Computed values

With rev-vdW-DF2, we obtain for Sn3GeO4 (Cm) a computed band gap of 1.44 eV. With HSE03, we obtain for tetragonal InLiNa₂P₂ (P4̄m2) a computed band gap of 1.00 eV. With HSE06@PBE, we obtain for monoclinic InTlCaN₂ (Cm) (remark: doubtful: the step to a band edge, which was taken from another method's bands, may not hold here) a computed band gap of 1.07 eV. With PBE0@PBE, we obtain for SnSi3C4 (P-43m) a computed band gap of 3.16 eV.